[rev-vdW-DF2] SiO2 (amorphous, surface OH: 4.1 nm⁻²), band of the Si-O stretch of OH bonded to Si (mixed with the motion of the slab's own bonds; the 2nd highest in wavenumber of 3 such; 3 modes per cell) at the reacting site after the step O-H* + O-Ru(C5H5)* → (O)2Ru* + CpH (earlier: RuCp2 binds at O-H and loses Cp as CpH), 1.5 nm² cell (remark: not checked against measurements; one small patch, and a learned potential made the glass; the product may have lower forms): out-of-plane IR intensity per cell = 30 km/mol